First-principles data

At the HISS level, AlSbAs2 in Cm (remark: doubtful) shows a mean Fermi velocity of 12.05 10⁵ m/s.
At the HISS level, HfPd in P4/nmm (remark: doubtful) shows a mean Fermi velocity of 3.333 10⁵ m/s.
According to N12, AuInSb2 in P4/mmm (remark: doubtful) has a mean Fermi velocity of 7.850 10⁵ m/s.
According to GGA-PBEsol, WZn2Ag in P4/mmm (remark: doubtful) has a mean Fermi velocity of 7.740 10⁵ m/s.
According to r2SCAN-L, 1T-PdSe2 in P-3m1 (at 5 GPa) (remark: doubtful) has a mean Fermi velocity of 5.465 10⁵ m/s.
At the GGA-PBEsol level, FePdPt2 in P4/mmm (+0.75% uniaxial strain along [110]) (remark: doubtful) shows a mean Fermi velocity of 2.819 10⁵ m/s and a spin polarisation near the Fermi level of -43.82 %.
According to N12-SX, BiTe3 in P4/mmm has a mean Fermi velocity of 13.97 10⁵ m/s.
At the r2SCAN+rVV10 level, L12 FePd3 (remark: doubtful) shows a mean Fermi velocity of 3.625 10⁵ m/s.
At the r²SCAN level, LaIr in R-3m (remark: doubtful) shows a mean Fermi velocity of 2.523 10⁵ m/s.
At the r²SCAN level, VAu in P4/nmm (remark: doubtful) shows a mean Fermi velocity of 3.635 10⁵ m/s.
At the DFT-LDA level, Sn2AsS in R-3m (remark: doubtful) shows a mean Fermi velocity of 6.905 10⁵ m/s.
At the SOGGA11 level, W2RuAl in Cmmm (remark: doubtful) shows a mean Fermi velocity of 3.735 10⁵ m/s.
At the r²SCAN level, L13 Pt3Cu (remark: doubtful) shows a mean Fermi velocity of 4.997 10⁵ m/s.
According to DFT-LDA, VPd in P4/nmm (same cell size and shape as TaPd) (remark: doubtful) has a mean Fermi velocity of 2.304 10⁵ m/s.
At the GGA-PBEsol level, Ge3C in R3m (-0.75% strain applied along the [11-20] axis) shows a mean Fermi velocity of 4.268 10⁵ m/s, a Drude plasma energy (mean over directions) of 2.592 eV, a resistivity times mean free path, ρλ (mean over directions) of 40.47 10⁻¹⁶ Ω m², an energy relative to the unstrained cell of 0.331 meV/atom and a uniaxial stress, positive in tension of -0.824 GPa.
At the HSE level, NbPdGe in P-6m2 (remark: doubtful) shows a mean Fermi velocity of 3.994 10⁵ m/s.
According to r²SCAN, Zn2SbTe in P-6m2 (remark: doubtful) has a mean Fermi velocity of 8.072 10⁵ m/s.
At the r²SCAN level, Co3Ge in I4/mmm shows a mean Fermi velocity of 2.806 10⁵ m/s and a spin polarisation near the Fermi level of -50.82 %.
At the TM level, CsCl-type FeSi shows a mean Fermi velocity of 1.577 10⁵ m/s.
At the r²SCAN level, MgLa2Y in I-4m2 shows a mean Fermi velocity of 2.535 10⁵ m/s, a Drude plasma energy (mean over directions) of 2.844 eV, a Drude plasma energy (in the basal plane) of 2.865 eV, a Drude plasma energy (along c) of 2.802 eV, a resistivity times mean free path, ρλ (mean over directions) of 18.82 10⁻¹⁶ Ω m² and a resistivity times mean free path, ρλ (in the basal plane) of 18.35 10⁻¹⁶ Ω m².
At the HSE level, BaSrPdZn in R3m (same cell size and shape as BaSrPdAl) (remark: doubtful) shows a mean Fermi velocity of 4.322 10⁵ m/s.
According to GAM, Ag3In in P-6m2 (remark: doubtful) has a mean Fermi velocity of 11.00 10⁵ m/s.
At the DFT-LDA level, AlGa2Ge in P4/mmm (remark: doubtful) shows a mean Fermi velocity of 11.26 10⁵ m/s.
According to rVV10, IrGe2 in P6/mmm (remark: doubtful) has a mean Fermi velocity of 5.223 10⁵ m/s.